DFT results

dissociation of adsorbed CH3CH2CH2 into CH3CHCH2* and H* on Al-terminated ZrAl3(110) (D0₂₃ structure) / harmonic transition-state theory on optB88-vdW//rev-vdW-DF2 (remark: the same calculation in rev-vdW-DF2 missed its lab check on barriers) / log10 kf(200 °C) in s⁻¹ 2.7 / log10 kf(300 °C) in s⁻¹ 4.4 / log10 kf(400 °C) in s⁻¹ 5.7 / log₁₀(k_−1/s⁻¹), reverse step, per site with θ = 1 for each reacting adsorbate, T = 300 °C 4.7
unpassivated diamond (100) 2×1 with symmetric dimers, Si atom (in Cl3Si; bonded to 3 Cl, and to C of the surface) of reacted SiCl4 (split into Cl3Si (on C) and Cl (on C)), coverage 0.99 per nm² / r2SCAN ΔSCF on r2SCAN+rVV10 geometries (remark: its lab check passed, but had no case like this; other products may be lower) / Si 2p3/2 core ionization energy (relative to the vacuum level of the surface with no adsorbate, calibrated using one experimental peak) 108.39 eV
OH-terminated anatase TiO2(001) (4.7 terminal OH nm⁻²), F atom (bonded to Mo; F-Mo 1.84 Å; one of 2 alike) of intact adsorbed MoF6, coverage 0.78 per nm² / r2SCAN on r2SCAN+rVV10 geometries (remark: the real surface's full reconstruction is left out; at best metastable, as a reacted form is lower) / F Bader charge (ground state) -0.53 e / range of initial-state F 1s core-level shifts among like atoms (max − min) 0.11 eV
rock-salt lead sulfide, Cl at an interstitial site / hybrid DFT (HSE06) (remark: a lower state may be missing; the guest may have taken a host atom's site; spin-orbit coupling matters here, and is left out; this method missed its lab check) / transition level (+/−) above Ev 0.53 eV / transition level (+/−) below Ec 0.28 eV
silicon, complex of a substitutional Sn atom and a substitutional Au atom, charge 0, spin 1/2, about Cs symmetry, nucleus: Si with 4 Si at 2.32 to 2.36 Å, 4.7 Å from the atom with the most spin, mean of 2 alike / hybrid DFT (HSE06) (remark: the isotropic part lacks core polarization) / ²⁹Si HFC Axx (principal value of smallest magnitude) -11.1 MHz / median-magnitude eigenvalue of A(²⁹Si) -11.2 MHz / largest-magnitude principal component of A(²⁹Si) -19.6 MHz
Hf diffusion along the coincidence interface of Cu(111) with Ta-terminated WC-type TaN(0001), matched at 4:3 surface cells, rotated by 30°, TaN strained by -0.6% and -0.6% / DFT (r2SCAN) (remark: this method missed its lab check; an idealized interface) / substitutional Hf energy relative to the most stable Hf site there 0.00 eV / relative energy of the substitutional Hf–vacancy pair on Cu sites, referenced to the most stable Hf state there 0.06 eV / ΔE of the Hf interstitial or interstitialcy vs. the most stable Hf configuration there 0.66 eV
C adatom sitting over a second-layer C, with a dangling bond and three Si back-bonds, near the SiO2 interface on polar 4H-SiC faces, 0.5 Å into the amorphous SiO2 from interface 1, the Si face, (0001), of 4H-SiC against SiO2, total charge +1, reaction: among the atoms of C-H + H on an anion, a step that breaks C-H and C-H and forms C-C, Si-C and H-H / hybrid DFT (HSE06) (remark: one path at one site in one model; a more direct path may be much lower; the climb out of an intermediate well exceeds this barrier; more than one step, with one saddle converged; this method missed its lab check) / reverse activation energy 0.94 eV
hydroxylated α-quartz SiO2(0001) (9.7 geminal silanols/nm²), ordered monolayer of the aminosilane C10H12F5NSi (O-H* + R-SiMe2(NMe2) → O-SiMe2R* + HNMe2, R = pentafluorophenyl), 3.25 molecules per nm², 2 per cell / optB88-vdW on rev-vdW-DF2 geometries (remark: not checked against measurements; includes a rearrangement of the surface) / monolayer formation energy per molecule from the uncoated substrate and the vapor (negative values favorable) -0.47 eV
wurtzite-phase Ga0.67Sc0.33N (0001) layer between two grounded B-terminated ZrB2 (0001) contacts, 8 cation planes thick, ordered alloy with zigzag chains of the rarer cation, AlB2-type ZrB2 strained to fit the film, abrupt single-domain model / HSE06 band edges on the r2SCAN+rVV10 line-up (remark: this method missed its lab check) / electron barrier height for polarization directed away from the interface 1.60 eV / φBn at the interface where P points from the film into the electrode 2.60 eV / hole injection barrier at the electrode from which the polarization points away 2.73 eV / Schottky barrier for holes ΦBp (P toward the contact) 1.74 eV
4H-silicon carbide [P63mc], complex of F at an interstitial site and a vanadium substitutional on Si, 4H polytype, charge -1, spin 1/2, on the hexagonal site of Si, about Cs symmetry, nucleus: F with 2 Si at 1.87 to 1.88 Å and 1 V at 1.89 Å, part of the defect, 1.89 Å from the atom with the most spin / hybrid DFT (HSE06) (remark: a mean over unlike nuclei or directions) / net spin within the atom's Voronoi cell 0.011 electrons / spin-up minus spin-down p occupation in the atom's PAW sphere -0.004 electrons
unpassivated (110) face of rutile-structured SnO2, ordered monolayer of the carboxylic acid C8H8O2 (R-COOH → RCOO* + H*, R = benzyl, H* on a surface anion) / optB88-vdW on rev-vdW-DF2 geometries (remark: this kind of calculation missed its lab check; sensitive to the slab's thickness; at one density or more, not every molecule is bonded to the surface; at one density or more, protons moved, so the layer isn't quite the equation's product) / grafting density giving the lowest per-molecule energy (of 2.33, 3.11 and 4.66) 2.33 molecules/nm²
regular Si-O bond near the SiO2/Si(001) interface, 0.7 Å into the amorphous SiO2 from interface 1, total charge 0, reaction: among the atoms of Si-O + HCl, a step that breaks Cl-H and forms Si-Cl and O-H / HISS (remark: one path at one site in one model; a more direct path may be much lower; not checked against measurements) / relative energy of the transition state (zero: separated neutral site and HCl gas molecule) 1.73 eV